rev-vdW-DF2 run on Al(iPr-amd)I2 fragment adsorbed on Al-terminated Ni2Al3(10-11), iPr-amd: N,N'-diisopropylacetamidinate (remark: some starts fell apart, so it may be short-lived) finished: shortest aluminum-aluminum bond from adsorbate to surface = 2.46 Å, d(C_ads–Al_surf), shortest = 2.10 Å, d(N_ads–Al_surf), shortest = 2.09 Å, d(I_ads–Al_surf), shortest = 2.79 Å, length of the Al–C bond in the adsorbed state = 2.49 Å, max. C-C bond length (adsorbate) = 1.54 Å